TiCrSb₂(10-10) surface [P-3m1], 7.0 Å film; DFT (PBEsol); surface energy γ: 1.26 J/m²
CsLiMoO4 [F-43m], Mg substituting for Li, 1 in 4; DFT (PBEsol); substitution energy E_sub: 0.90 eV
wurtzite BP; DFT (PBEsol); length of lattice vector a: 3.181 Å; cell parameter along the c axis: 5.277 Å; density: 3.001 g/cm3; average nearest-neighbor distance: 1.953 Å; shortest interatomic distance: 1.953 Å [observed: BP (sphalerite, F-43m): density 2.97 g/cm³ (theoretical (X-ray) density)]
beta-LiAsSe₂(010) surface, 8.1 Å film; DFT (PBEsol); average nearest-neighbor distance: 2.436 Å; height difference between the highest and lowest nuclei in the film: 5.541 Å; shortest interatomic distance: 2.321 Å
BiSbTe₃ [R3m], two-dimensional crystal, 1 layer; PBE+D3(BJ); cleaving energy: 0.47 J/m²
PtNi₂CuAl₆(11-20) surface [P3m1], 6.1 Å film; DFT (PBEsol); work function: 4.74 eV
Ga₃Al₃As₃Bi₂Sb(010) surface [Cm], 19.2 Å film; PET-OMat-S (machine-learned potential); surface energy γ: 0.35 J/m²
BiSbSeTe₂ [Pm]; SevenNet-l3i5+D3(BJ) (machine-learned potential); heat of formation: -0.25 eV/atom
Ta3NbN4O4 [Cm], C substituting for N (next to 1 Nb and 1 Ta), 25% C; DFT (PBE); net magnetic moment of the simulation cell (spin only): 1 μB; maximum spin magnetic moment on a single atom: 0.277 μB
zinc-blende GaAs(110) surface, 14.1 Å film; PW91; ionization potential: 4.84 eV [observed: ionisation energy 5.4 eV (single crystal, (110) face, cleaved surface, photoelectric yield spectra)]
RuCo₆(100) surface [C2/m], 3.9 Å film; DFT (PBEsol); surface energy γ: 3.15 J/m²
4H-SiC, In incorporated on the Si sublattice (site 1 of 2), under +1% of biaxial strain in the (0001) plane, 1 in 16; PBE+D3; theoretical maximum bandgap in the neighbourhood of the Fermi energy: 1.675 eV; theoretical gap between the highest occupied and lowest unoccupied levels: 0.000 eV [observed: undoped SiC (4H, P63mc): band gap 3.3 eV (indirect)]
ZnSiN2 [P3m1], (11-20) surface, 4.6 Å film; DFT-LDA; ionization potential: 5.93 eV
Sr₃MgSe₄ [Pm-3m]; PET-OMAD-S (machine-learned potential); heat of formation: -1.78 eV/atom
Rb₂PdAgF₆ [I4/mmm]; PET-MAD-S 1.6 (machine-learned potential); lowest optical phonon frequency at Γ (imaginary shown as negative): 49.85 1/cm
TaMoSe₂Te₂ [P3m1], Br incorporated on the Te sublattice (next to 3 Ta), 1 in 8; r²SCAN+D3(BJ); density of states within about 0.4 eV of the Fermi energy: 0.242 states/eV per atom